{"compound": "electron-induced dipolar dissociation of gaseous GeO2 into O⁻ and GeO⁺", "method": "r2SCAN-D4//ωB97X-D3(BJ)", "remark": "not checked against measurements", "thermochemical threshold energy at 0 K [eV]": 12.54}
{"compound": "P42/nmc Hf0.5Zr0.5O2 containing 6.25 cation% Gd, 3.12 cation% Ce and compensating vacancies on 1.56% of O sites", "system": "stress-free, Zr15Hf14Gd2CeO63 SQS supercell, one configuration", "method": "r²SCAN", "remark": "not checked against measurements; 4f levels left out", "calculated band gap (counting any defect levels) [eV]": 2.4}